Computed values

rutile SnO2 (space group P42/mnm), Y on Sn's site by r²SCAN => number of unpaired electrons in the 0 charge state 1, number of unpaired electrons in the -1 charge state 0.0
alpha-BeO, In_Be by r²SCAN => number of unpaired electrons in the +1 charge state 0.0, number of unpaired electrons in the 0 charge state 1, number of unpaired electrons in the -1 charge state 0.0, number of unpaired electrons in the -3 charge state 0.0, local magnetic moment on the In atom in charge state 0, within its PAW sphere 0.30 μB
Al7BN8 (space group Cm, no. 8), Y_B, ordered phase of the alloy by r²SCAN => number of unpaired electrons in the +1 charge state 1, number of unpaired electrons in the 0 charge state 0.0
tetragonal ZrO2, Si_O by r²SCAN (remark: a lower state may be missing) => number of unpaired electrons in the -2 charge state 0.0
baddeleyite-type HfO2, vanadium-for-Hf substitution by r²SCAN => number of unpaired electrons in the +1 charge state 0.0, number of unpaired electrons in the 0 charge state 1, number of unpaired electrons in the -1 charge state 2, number of unpaired electrons in the -2 charge state 3, local magnetic moment on the V atom in charge state 0, within its PAW sphere 1.03 μB, local magnetic moment on the V atom in charge state -1, within its PAW sphere 1.84 μB
β-Si3N4 (space group P63/m), B on Si's site by r²SCAN => number of unpaired electrons in the 0 charge state 1, number of unpaired electrons in the -1 charge state 0.0, local magnetic moment on the B atom in charge state 0, within its PAW sphere -0.02 μB
alpha-GeTe (space group R3m, no. 160), Ru_Ge by r²SCAN+rVV10 (remark: the spin is unsure) => number of unpaired electrons in the 0 charge state 0.0, number of unpaired electrons in the -3 charge state 1, number of unpaired electrons in the -4 charge state 0.0, local magnetic moment on the Ru atom in charge state -3, within its PAW sphere 0.39 μB
HfSiO4 (space group I41/amd), interstitial B by r²SCAN (remark: the spin is unsure; a lower state may be missing) => number of unpaired electrons in the +3 charge state 0.0, number of unpaired electrons in the +1 charge state 0.0, number of unpaired electrons in the -1 charge state 0.0, number of unpaired electrons in the -2 charge state 1, number of unpaired electrons in the -3 charge state 0.0, local magnetic moment on the B atom in charge state -2, within its PAW sphere 0.26 μB